DFT results

- rock-salt TiN in Fm-3m, +2.4% biaxial strain in the (111) plane: DFT-PBEsol phonon-limited basal-plane resistivity at room temperature 17.32 μΩ·cm, phonon-limited resistivity along the c axis at room temperature 15.75 μΩ·cm, electron-phonon interaction constant lambda 0.730, electron mean free path at room temperature 3.764 nm; vs expt.: unstrained TiN (Fm-3m): resistivity 25 μΩ cm (bulk); unstrained TiN (face-centred cubic, Fm-3m): resistivity 21.7 μΩ cm
- tetragonal ScIr2In in P4/mmm, no. 123: DFT-r2SCAN phonon-limited basal-plane resistivity at room temperature 12.20 μΩ·cm, phonon-limited resistivity along the c axis at room temperature 8.230 μΩ·cm, electron-phonon interaction constant lambda 0.105, electron mean free path at room temperature 33.21 nm
- trigonal HfZr5C3N3 in P3m1, no. 156, on the lattice of HfNb5C3N3: DFT-PBEsol phonon-limited basal-plane resistivity at room temperature 21.62 μΩ·cm, phonon-limited resistivity along the c axis at room temperature 15.87 μΩ·cm, electron-phonon interaction constant lambda 0.320, electron mean free path at room temperature 10.52 nm
- hexagonal PdZn3 in P63/mmc, no. 194: DFT-PBEsol phonon-limited basal-plane resistivity at room temperature 8.385 μΩ·cm, phonon-limited resistivity along the c axis at room temperature 6.022 μΩ·cm, electron-phonon interaction constant lambda 0.397, electron mean free path at room temperature 12.15 nm
- tetragonal YGeS in P4/nmm, no. 129: DFT-PBEsol phonon-limited basal-plane resistivity at room temperature 16.27 μΩ·cm, phonon-limited resistivity along the c axis at room temperature 271.8 μΩ·cm, electron-phonon interaction constant lambda 0.587, electron mean free path at room temperature 6.595 nm
- tetragonal HfRhCuSi2 in I-4m2, no. 119: DFT-r2SCAN phonon-limited basal-plane resistivity at room temperature 32.29 μΩ·cm, phonon-limited resistivity along the c axis at room temperature 25.04 μΩ·cm, electron-phonon interaction constant lambda 0.366, electron mean free path at room temperature 6.107 nm
- trigonal TiVRuC in P-3m1, no. 164: DFT-r2SCAN phonon-limited basal-plane resistivity at room temperature 39.23 μΩ·cm, phonon-limited resistivity along the c axis at room temperature 116.1 μΩ·cm, electron-phonon interaction constant lambda 0.774, electron mean free path at room temperature 2.262 nm
- rhombohedral TaZrCN in R3m, no. 160: DFT-r2SCAN phonon-limited basal-plane resistivity at room temperature 17.49 μΩ·cm, phonon-limited resistivity along the c axis at room temperature 29.28 μΩ·cm, electron-phonon interaction constant lambda 0.713, electron mean free path at room temperature 4.781 nm
- tetragonal AgLaRu2Ge2 in P4mm, no. 99: DFT-r2SCAN (remark: doubtful) phonon-limited basal-plane resistivity at room temperature 50.95 μΩ·cm, phonon-limited resistivity along the c axis at room temperature 176.1 μΩ·cm, electron-phonon interaction constant lambda 0.283, electron mean free path at room temperature 6.479 nm
- tetragonal RuCo2NiSi8 in P4/mmm, no. 123, +2% biaxial strain in the (001) plane: DFT-PBEsol phonon-limited basal-plane resistivity at room temperature 38.85 μΩ·cm, phonon-limited resistivity along the c axis at room temperature 45.40 μΩ·cm, electron-phonon interaction constant lambda 1.173, electron mean free path at room temperature 3.397 nm
- rhombohedral SrPdCu2 in R-3m, no. 166: DFT-r2SCAN phonon-limited basal-plane resistivity at room temperature 6.845 μΩ·cm, phonon-limited resistivity along the c axis at room temperature 30.09 μΩ·cm, electron-phonon interaction constant lambda 0.274, electron mean free path at room temperature 13.56 nm
- tetragonal ZrZn2Ge in P4/mmm, no. 123: DFT-r2SCAN phonon-limited basal-plane resistivity at room temperature 10.15 μΩ·cm, phonon-limited resistivity along the c axis at room temperature 11.68 μΩ·cm, electron-phonon interaction constant lambda 0.310, electron mean free path at room temperature 12.85 nm